Simulation summary

Within a collision-limit estimate on PBE0-D3(BJ), the gas-phase reaction SiMe3(iPr) → SiMe3 + iPr (remark: not checked against measurements) is found to have a log10 of an upper bound on the high-pressure rate constant in s⁻¹ at 200 °C of -16.8, a log10 of an upper bound on the high-pressure rate constant in s⁻¹ at 300 °C of -10.4 and a log10 of an upper bound on the high-pressure rate constant in s⁻¹ at 400 °C of -6.0.
Vanadium (V, which isn't a vacancy) on Ga's site in InGaZnO4 (P2/m) (Ga and Zn ordered in rows, charge +2, atom: O with 1 V at 1.71 Å and 2 Zn at 2.08 Å, 1.7 Å from the defect) was studied in PBEsol ΔSCF on r2SCAN geometries (remark: such values missed their lab check), where its oxygen 1s core-electron binding energy minus its value at the same site in the defect-free lattice equals 1.24 eV and its O 1s core-level shift with respect to the site-averaged pristine bulk value equals 1.34 eV.
Within HSE06, O interstitial in amorphous In-Ga-O (In:Ga = 1:5) (at the position where it settles into a peroxide moiety at charge 0, one O bridging Ga atoms at 1.91 and 2.04 Å, the other bridging Ga atoms at 2.08 and 2.21 Å) (remark: a learned potential made the glass; not checked against measurements, and a related check on crystals missed; one site in one model; includes a lasting rearrangement of the glass) is found to have an ε(0/-2) − E_v of 2.00 eV.
Within optB88-vdW, clean C54-TiSi2(001) with adsorbed WOCl4 (adsorbed as the whole molecule, 0.64 per square nanometre) (remark: the thin slab distorts; the surface is metastable, as it has a lower form) is found to have a minimum O-Ti distance between adsorbate O and surface Ti of 1.86 Å.
The point defect Mg_Ti in rutile (TiO2) (charge state -2) was studied in r2SCAN (remark: such values missed their lab check), where its initial-state O 1s core-level binding energy shift relative to the pristine crystal, averaged over 4 atoms at 2.0 Å from the defect center (lower value of 2 inequivalent site types at that distance) equals -0.32 eV, its initial-state O 1s core-level binding energy shift relative to the pristine crystal, averaged over 2 atoms at 2.0 Å from the defect center (higher value of 2 inequivalent site types at that distance) equals -0.18 eV and its initial-state contribution to the O 1s XPS binding-energy shift from the pristine crystal, averaged over 4 atoms 3.5 Å from the defect centre equals 0.01 eV.
The band of the antisymmetric Si-H stretch of SiH3 bonded to Si (2 modes per cell) at the reacting site after the step Si2H6(g) → Si2H5* + H* (at the two atoms of one dimer (bare Si and bare Ge)) on H/Si(001)-(2×1) (fully covered apart from the reacting sites) (supercell cross-section 2.4 nm²) was studied in r2SCAN+rVV10 (remark: not checked against measurements; this method's intensities are noisy on Si and Ge, and weak ones by twofold or more; the product may have lower forms), where its absolute IR intensity A per cell (E-field perpendicular to the surface) equals 67 km/mol.
Within r2SCAN, AlAs (F-43m) (in shear on (111) along [1-10], other stresses relaxed) is found to have a lowest phonon frequency on a small supercell's q-grid at shear strain γ = 31.5% (zone-center acoustic modes omitted, negative for an unstable mode) of 2.11 THz.
The As_N–V_N pair in GaN (charge 0, spin 1/2, about Cs symmetry, nucleus: Ga with 3 N at 1.95 to 1.97 Å and 1 Ga at 2.61 Å, 3.21 Å from the atom with the most spin) was studied in HSE06, where its ⁶⁹Ga nuclear quadrupole coupling eQV_zz/h equals 20.5 MHz, its EFG asymmetry parameter η equals 0.67, its integrated spin magnetization in the atom's Voronoi volume equals 0.100 electrons, its atomic s spin population ρ_s (PAW sphere) equals 0.024 electrons, its net p-electron spin within the atom's projector augmented-wave sphere equals 0.036 electrons and its N_d↑ − N_d↓ in the atom's PAW sphere equals 0.009 electrons.
Within transition-state theory on optB88-vdW//r2SCAN+rVV10, MoCl5 adsorbed on a full inhibitor layer of (dimethylamino)trimethylsilane (bound by SiMe3(NMe2) → SiC3H9* + C2H6N*; 0.8 per nm²) on bare a-HfO2 (simulation cell cross-section 1.19 nm²) (remark: not checked against measurements; one patch of a glass that a learned potential made; with estimated vibrations) is found to have an activation energy for molecular desorption from the Arrhenius equation at 400 °C of 2.87 eV, a base-10 logarithm of the rate constant for desorption of the intact molecule in s⁻¹ at 250 °C of -10.9, a base-10 logarithm of the rate constant for desorption of the intact molecule in s⁻¹ at 400 °C of -4.7 and a base-10 logarithm of the rate constant for desorption of the intact molecule in s⁻¹ at 550 °C of -0.8.
Within RPBE, grain-boundary Pd in bcc Mo, S3 (111)[1-10] symmetric tilt boundary (one impurity atom per 0.69 nm²) (remark: only its sign in r2SCAN was checked against measurements) is found to have a Δ(2γ_int) per solute atom in the Rice-Wang model, solute in the as-cleaved position (negative = embrittling) of -0.39 eV.
the Rh(CO)4 + H2O abstraction channel of the gas-phase RhH(CO)4 + OH reaction was studied in collision theory for hard spheres 5 Å across (remark: not checked against measurements; no saddle was found, and the real rate may be far lower), where its common logarithm of an upper bound on the second-order rate coefficient in cm³ molecule⁻¹ s⁻¹ at 100 °C in the infinite-pressure limit equals -9.3, its common logarithm of an upper bound on the second-order rate coefficient in cm³ molecule⁻¹ s⁻¹ at 200 °C in the infinite-pressure limit equals -9.2, its common logarithm of an upper bound on the second-order rate coefficient in cm³ molecule⁻¹ s⁻¹ at 300 °C in the infinite-pressure limit equals -9.2 and its common logarithm of an upper bound on the second-order rate coefficient in cm³ molecule⁻¹ s⁻¹ at 400 °C in the infinite-pressure limit equals -9.1.
the precursor complex in the gas-phase ligand metathesis of AlCl3 with SiH2I2 giving AlCl2I and SiH2ClI (2S+1 = 1) was studied in ωB97X-D3(BJ), where its Al–Cl separation for the bond that undergoes scission in the reaction equals 2.11 Å, its Mayer bond order (MBO) of the Al–Cl bond cleaved during the reaction equals 1.12, its Si–I separation for the bond that undergoes scission in the reaction equals 2.47 Å, its Mayer bond order (MBO) of the Si–I bond cleaved during the reaction equals 0.99, its aluminum–iodine distance for the bond that the reaction forms equals 2.72 Å and its bond order (Mayer) of the Al–I bond formed on going from reactants to products equals 0.50.
the gas-phase reaction Zn(Me-amd)2 + H2O → Zn(OH)(Me-amd) + HMe-amd (Me-amd: N,N'-dimethylacetamidinato) was studied in PBE0-D3(BJ) (remark: not checked against measurements), where its reaction enthalpy at 298 K equals 38.3 kJ/mol and its reaction entropy at 298 K and 1 bar equals 34 J/(mol K).
Within rev-vdW-DF2 on r2SCAN+rVV10 geometries, the reaction Si-O + NH3 → Si-NH2 + H-O of one molecule with one Si-O bond in amorphous MgSiO3 (mean over 3 typical bonds) (remark: barely checked against measurements; a learned potential made the glass; probably about 0.2 eV too low, to judge by coupled cluster on molecules; the search is unsure in glasses with a metal; at some sites the attacked bond doesn't fully break) is found to have a relative TS energy ΔE_TS (w.r.t. the gas-phase reactant and guest-free glass) of 2.67 eV.
Within PBE0-D3(BJ)//ωB97X-D3(BJ), the gas-phase dissociation Ni(CO)2(thf) → Ni(CO)2 + THF (thf: tetrahydrofuran) (remark: not checked against measurements) is found to have a bond dissociation energy at 0 K of 0.73 eV.
Within RPBE on rescaled rev-vdW-DF2 geometries, O_Si in CoSi2(111) (Si termination, depth 1.5 Å) (remark: the same calculation in rev-vdW-DF2 missed its lab check on pure metals; the thin clean slab is slightly more stable with its upper planes slid; metastable, as the impurity lies over 1 eV lower away from the site) is found to have an O-for-Si substitutional energy with μ(O) = E(H2O, gas) − E(H2, gas) and μ(Si) = E(solid Si) per atom of 3.98 eV.
Within transition-state theory on HSE06-D3(BJ)//r2SCAN+rVV10, the etch step (*O)2SiF(OH) + HF(g) + NH3(g) → (*O)SiF2(OH) + *OH + NH3(g) (HF breaking the Si-O back bond, with NH3 as the proton's relay) on amorphous SiO2 (4.1 OH/nm²) (Si site with initial d(Si–F) = 1.59 Å and d(Si–O) = 1.59, 1.61, 1.63 Å, 1.45 nm² supercell) (remark: r2SCAN+rVV10 missed its lab check on barriers; one patch of a glass that a learned potential made; one site of one small amorphous model; the products lie above the transition state; the reference surface relaxed to a lower form; the surface is metastable, as it has a lower form) is found to have a log10 of the surface reaction rate constant in s⁻¹ at 25 °C, from the adsorbed state of 2.9, a log10 of the surface reaction rate constant in s⁻¹ at 250 °C, from the adsorbed state of 6.9 and a log10 of the surface reaction rate constant in s⁻¹ at 600 °C, from the adsorbed state of 9.1.
the homogeneous gas reaction SiCl4 + SiH2 → SiH2ClSiCl3 (bond insertion) was studied in transition-state theory with Eckart tunneling on PBE0-D3(BJ)//ωB97X-D3(BJ) (remark: the same calculation in ωB97M-V missed its lab check on rates; overstated, as the saddle lies below the reactants; may be far slower at low pressure), where its log10 k at 100 °C (high-pressure limit, k in cm³ molecule⁻¹ s⁻¹) equals -10.3, its log10 k at 200 °C (high-pressure limit, k in cm³ molecule⁻¹ s⁻¹) equals -10.9, its log10 k at 300 °C (high-pressure limit, k in cm³ molecule⁻¹ s⁻¹) equals -11.3 and its log10 k at 400 °C (high-pressure limit, k in cm³ molecule⁻¹ s⁻¹) equals -11.5.
the aqueous cleavage of the Si-O bond of Si(OSi(OH)3)2F-OSi(OH)3 (a cluster model of SiO2) by water (in neat water with 3 additional explicit waters, associative route) was studied in ωB97M-V/SMD//B3LYP-D4 (remark: this method missed its lab check), where its Gibbs free energy of the fourth transition state (Si-O bond cleavage) relative to the separated reactants at 25 °C equals 48.8 kJ/mol and its relative free energy of the product complex (PC) at 25 °C, with the sum of the isolated reactants set to zero equals 19.5 kJ/mol.
An O atom (bonded to 2 In and 1 Zn; 1.60 Å from the defect) at interstitial H (charge +1; as a hydroxyl; nearest metals Zn at 2.2 Å, In at 2.6 Å, In at 2.7 Å, In at 2.8 Å and In at 2.9 Å) in a-In–Ga–Zn–O with cation ratio In:Ga:Zn = 10:1:1 was studied in r2SCAN (remark: such values missed their lab check; a learned potential made the glass), where its ¹⁷O quadrupole coupling C_Q (eQV_zz/h) equals 4.00 MHz and its EFG asymmetry parameter η equals 0.61.
the gas-phase ion-pair formation e⁻ + BMe2(iPr) → BMe2⁺ + iPr⁻ + e⁻ was studied in PBE0-D3(BJ)//ωB97X-D3(BJ) (remark: not checked against measurements), where its E_th (thermochemical, 0 K) equals 10.36 eV.
An O atom (bonded to 3 In; 3.21 Å from the defect) at an O vacancy (charge +2; the missing O was bonded to 4 In; nearest metals In at 2.1 Å, In at 2.2 Å, In at 2.9 Å, In at 3.0 Å and In at 3.9 Å) in In2O3 in the amorphous phase was studied in HSE06 on r2SCAN geometries (remark: such values missed their lab check; a learned potential made the glass), where its ¹⁷O quadrupole coupling C_Q (eQV_zz/h) equals 5.87 MHz.
Within RPBE on r2SCAN+rVV10 geometries, one Ti atom on free-standing monolayer 1H-MoS2 with Re in place of one Mo (remark: the same calculation in r2SCAN+rVV10 missed its lab check; a lower state that displaces an atom of the sheet isn't counted) is found to have a binding energy at the global-minimum site with respect to the free atom, positive if bound of 2.76 eV and a most favourable site energy, adatom on the perfect sheet taken as zero of -0.68 eV.
Al(C2H5)F* → Al(C2H5)* + F* on the Al-terminated RuAl(100) surface was studied in rev-vdW-DF2 (remark: this method puts whole depositions too far uphill), where its reaction energy E_rxn, non-interacting separate adsorbates equals 0.61 eV.
Within r2SCAN+rVV10, polar o-HfO2 with 12.5% of the cations replaced by Ti ((001) film, equibiaxial strain 0%, one SQS realization, cell contents Hf28Ti4O64) (remark: not checked against measurements) is found to have a cell length a of 5.212 Å, a lattice constant b of 4.978 Å and a lattice parameter c of 5.017 Å.
cation-codoped polar orthorhombic ZrO2 containing Gd (3.12% of cation sites) and Ta (3.12% of cation sites) (zero stress, one Zr30GdTaO64 SQS supercell, coherent switching path through the t-phase) was studied in HSE06 on r2SCAN+rVV10 geometries (remark: 4f levels left out), where its computed E_g (at the transition state) equals 5.49 eV.
Within ωB97M-V//ωB97X-D3(BJ), formation of the O⁺ fragment ion from gaseous RuO2Br2⁺ by neutral loss of RuOBr2 (remark: not checked against measurements; a ground state's spin is unsure) is found to have a 0 K dissociation energy of 7.18 eV.
Within r2SCAN + transition-state theory with r2SCAN vibrations, RhSi (No. 62) (Si excess of 0.2 at.%) (remark: this method missed its lab check on diffusion in compounds; a lower path may exist) is found to have an Arrhenius activation energy of the b-axis mass-transport diffusion coefficient of complete formula units (not a tracer coefficient) at 300 °C of 2.84 eV, a base-10 logarithm of the formula-unit diffusion coefficient for net, non-tracer transport along [010], in cm²/s, at 100 °C of -42.5, a base-10 logarithm of the formula-unit diffusion coefficient for net, non-tracer transport along [010], in cm²/s, at 300 °C of -29.1, a base-10 logarithm of the formula-unit diffusion coefficient for net, non-tracer transport along [010], in cm²/s, at 400 °C of -25.4, a D_0 for net transport of whole formula units (not tracer), ∥ b of 7e-05 cm²/s and a b-axis activation volume for net diffusive transport of whole formula units (not tracer diffusion) of 1.11 atomic volumes.
rutile TaO2 (P42/mnm) (r2SCAN structure) was studied in HSE06 + Boltzmann transport with a constant mean free path (remark: the same calculation in r2SCAN missed its lab check; the lattice has imaginary phonons at 295 K in one or more functionals; so anisotropic that a polycrystal's value can lie far from the mean), where its Hall carrier density at 295 K from the absolute value of the average Hall coefficient equals 0.945 ×10²² cm⁻³ and its μ_H/λ at 295 K (mean free path λ in nm) equals 4.71 cm²/Vs.
Within optB88-vdW//rev-vdW-DF2, the reaction SiClF2* → SiF2* + Cl* on Si-terminated tetragonal MoSi2(112) (remark: not checked against measurements) is found to have a reaction energy E_rxn, non-interacting separate adsorbates of -0.11 eV.
Within harmonic transition-state theory on optB88-vdW//rev-vdW-DF2, O2 dissociation (O2* → 2 O*) on Ru(0001) with 5.9 preadsorbed C2H5 per nm² (cell cross-section 1.02 nm^2) (remark: the same calculation in rev-vdW-DF2 missed its lab check on clean surfaces' barriers; no saddle was found on the path) is found to have a log₁₀(k_−1/s⁻¹), reverse step, per site with θ = 1 for each reacting adsorbate, T = 300 °C of -19.7.
An In atom (bonded to 6 O; to 5 O without the defect; 2.79 Å from the defect) at interstitial H (charge +1; as a hydroxyl; nearest metals In at 2.5 Å, Zn at 2.6 Å, In at 2.8 Å, In at 2.8 Å and Zn at 2.8 Å) in a-In–Ga–Zn–O with cation ratio In:Ga:Zn = 3:1:1 was studied in r2SCAN (remark: not checked against measurements; a learned potential made the glass; includes a lasting rearrangement of the glass; without the cell's charged background, about 0.2 eV higher per unit of positive charge; with the core hole its sign may differ), where its In 1s binding energy shift in the initial-state approximation, relative to the In mean in the pristine film equals -0.09 eV and its In 1s BE shift (initial state only, same atom, defective minus pristine) equals 0.08 eV.